Computed values

(CH3)2NNH2(a) → N(CH3)2(a) + NH2(a) on Ru(0001) precovered with 2.9 × 10¹⁴ PF3/cm², 1.02 nm² cell by RPBE//rev-vdW-DF2 -> forward activation barrier from the adsorbed reactant 0.48 eV, E_TS(covered) − E_TS(clean), both relative to the gas phase 0.05 eV
reaction chd* → cyclo[CH2CHCHCHCHCH]* + H* on Ir(111) precovered with 2.5 Me-amd per nm², 1.61 nm² cell, Me-amd: N,N'-dimethylacetamidinate, chd: 1,3-cyclohexadiene by optB88-vdW//rev-vdW-DF2 (remark: the same calculation in rev-vdW-DF2 missed its lab check on clean surfaces' barriers) -> forward activation barrier from the adsorbed reactant 0.86 eV